PBEsol, harmonic gives geikielite (TiMgO3) (element: Ti) a PBEsol rms displacement of Ti along one axis at 298 K of 0.063 Å.